First-principles data

MnCuAl2 [P4/mmm, #123]
functional: r2SCAN
maximum on-site magnetic moment: 3.05 μB
magnetization: 0.00 T
magnitude of the spin polarization at the Fermi level: 0.00 %
energy advantage of parallel spin alignment over the best alternative arrangement: -22 meV per magnetic atom

Zr5Si3N [P6_3/mcm, #193], wavelength: 920, thickness: 10
functional: r2SCAN, for the best-conducting or the mean polarisation
remark: above a zero of ε1 at 0.69 eV that is too damped to count
lowest plasmon energy for the electric field along the most conductive direction or averaged over directions: 17.27 eV

Mg3Sn [P63/mmc]
functional: r2SCAN, from the optical spectrum
free-carrier plasma frequency ω_p: 6.17 eV

brownmillerite barium indate, temperature: 300, mass of: In, mass: 45.0
functional: Boltzmann equation in r2SCAN, with In's mass set to 45
directionally averaged κ_L at 300 K from the r2SCAN phonon BTE with one element's mass altered: 3.11 W m-1 K-1
lattice thermal conductivity along the most conductive direction at 300 K (BTE, r2SCAN, atomic mass of one element changed): 3.40 W m-1 K-1
lattice thermal conductivity along the least conductive direction at 300 K (BTE, r2SCAN, one element's atomic mass modified): 2.95 W m-1 K-1
ratio of maximum to minimum directional lattice thermal conductivity at 300 K from the Boltzmann transport equation with r2SCAN and an altered atomic mass for one element: 1.15
direction-averaged κ_L at 300 K without isotope scattering (r2SCAN phonon BTE, modified atomic mass for one element): 3.12 W m-1 K-1
mean relative phonon linewidth at 300 K (BTE, r2SCAN, one element's mass changed): 3.23 %